First-principles data

r²SCAN+rVV10 shifted to the HSE06 gap predicts that C13H10CuN2O6 (space group P-1) has a direct absorption edge (α = 1 μm⁻¹) of 3.59 eV, a calculated onset–gap separation (E_onset − E_gap) of 0.07 eV, a direct absorption edge (α = 10 μm⁻¹) of 4.38 eV, a 589 nm absorption coefficient due to k-conserving transitions of 0.00 per μm and a photovoltaic efficiency limit of a 0.5 μm film from direct optical transitions of 0.6 %.
r²SCAN+rVV10 shifted to the HSE06 gap predicts that RbHgBrF2 (space group P21/m) has a direct absorption edge (α = 1 μm⁻¹) of 3.99 eV, a calculated onset–gap separation (E_onset − E_gap) of 0.29 eV, a direct absorption edge (α = 10 μm⁻¹) of 4.64 eV, a 589 nm absorption coefficient due to k-conserving transitions of 0.00 per μm and a photovoltaic efficiency limit of a 0.5 μm film from direct optical transitions of 0.1 %.
r²SCAN shifted to the HSE06 gap predicts that NaMgHgF5 (space group C2/c) has a direct absorption edge (α = 1 μm⁻¹) of 4.83 eV, a calculated onset–gap separation (E_onset − E_gap) of 0.31 eV, a direct absorption edge (α = 10 μm⁻¹) of 5.64 eV, a 589 nm absorption coefficient due to k-conserving transitions of 0.00 per μm and a photovoltaic efficiency limit of a 0.5 μm film from direct optical transitions of 0.0 %.
r²SCAN+rVV10 shifted to the HSE06 gap predicts that C30H28O4S4 (space group P-1) has a direct absorption edge (α = 1 μm⁻¹) of 3.94 eV, a calculated onset–gap separation (E_onset − E_gap) of 0.02 eV, a direct absorption edge (α = 10 μm⁻¹) of 4.04 eV, a 589 nm absorption coefficient due to k-conserving transitions of 0.00 per μm and a photovoltaic efficiency limit of a 0.5 μm film from direct optical transitions of 0.1 %.
r²SCAN shifted to the HSE06 gap gives Cs2Bi2Al2O7 (space group P-3m1) a direct absorption edge (α = 1 μm⁻¹) of 4.76 eV, a calculated onset–gap separation (E_onset − E_gap) of 0.05 eV, a direct absorption edge (α = 10 μm⁻¹) of 5.03 eV, a 589 nm absorption coefficient due to k-conserving transitions of 0.00 per μm and a photovoltaic efficiency limit of a 0.5 μm film from direct optical transitions of 0.0 %.
r²SCAN shifted to the HSE06 gap gives Na2LiPS4 (space group I-42m) a direct absorption edge (α = 1 μm⁻¹) of 4.33 eV, a calculated onset–gap separation (E_onset − E_gap) of 0.92 eV, a direct absorption edge (α = 10 μm⁻¹) of 5.13 eV, a 589 nm absorption coefficient due to k-conserving transitions of 0.00 per μm and a photovoltaic efficiency limit of a 0.5 μm film from direct optical transitions of 0.1 %.
r²SCAN+rVV10 shifted to the HSE06 gap predicts that K4CoP2S8 (space group P-1) has a direct absorption edge (α = 1 μm⁻¹) of 3.09 eV, a calculated onset–gap separation (E_onset − E_gap) of 0.06 eV, a direct absorption edge (α = 10 μm⁻¹) of 4.62 eV, a 589 nm absorption coefficient due to k-conserving transitions of 0.00 per μm and a photovoltaic efficiency limit of a 0.5 μm film from direct optical transitions of 1.3 %.
r²SCAN shifted to the HSE06 gap gives NaAgCaF4 (space group Imma) a direct absorption edge (α = 1 μm⁻¹) of 5.14 eV, a calculated onset–gap separation (E_onset − E_gap) of 0.67 eV, a direct absorption edge (α = 10 μm⁻¹) of 7.34 eV, a 589 nm absorption coefficient due to k-conserving transitions of 0.00 per μm and a photovoltaic efficiency limit of a 0.5 μm film from direct optical transitions of 0.0 %.